First-principles data

| formula | case | method | remark | ICOHP_avg(F–La) for introduced F bound to 4 La (the highest of them more than 0.6 Å above that F) [eV] | bond order (ICOBI) averaged over the bonds from added F to its La neighbours (4 bonded, one or more over 0.6 Å higher than the F) |
|---|---|---|---|---|---|
| initially bare hexagonal La2O3(0001), after replacing 7.5 O per nm² by 2 F each | 1.20 nm² cell | r2SCAN+rVV10 | a rebuilt layer, which a real surface needn't reach; from a provisional projection | -2.35 | 0.25 |